First-principles data

We ran PET-MAD-S 1.6 (machine-learned potential) on Hf2TiNb4N7 (Imm2) (+2.25% shear strain between [100] and [001]) and found that its E<sub>strained</sub> − E<sub>unstrained</sub> is 3.383 meV per atom and its τ<sub>shear</sub> is 4.406 GPa.

When KO<sub>3</sub>Br (R3m, No. 160) is calculated with GW (G0W0@PBE), the calculated lowest direct band-gap energy E<sub>dir</sub> is 6.599 eV.

We ran PET-OMat-S+D3(BJ) (machine-learned potential) on Zr<sub>2</sub>SrBaO<sub>6</sub> (P4/mmm, No. 123) and found that its V/N is 14.6 Å³ per atom.

When WZ indium phosphide (biaxially strained by -3% in the (11-20) plane) is calculated with PET-OMat-S+D3(BJ) (machine-learned potential), the E<sub>strained</sub> − E<sub>unstrained</sub> is 16.52 meV per atom and the mean in-plane stress σ<sub>∥</sub> (positive = tensile) is -3.364 GPa.